With r2SCAN, we obtain for P on Si's site next to a vacancy of Si in ZrSiO4 in I41/amd (charge 0, Cs symmetry, local vibrational mode: the highest of 2, mainly a stretch of O-O) a fraction of the mode's kinetic energy localized on the defect's O atom of 0.50, a normalised kinetic energy distribution (KED) weight in the mode for a neighbouring O atom 1.31 Å away from the defect's O of 0.50 and an angle between the c axis and the displacement of the defect O atom of 89 degrees.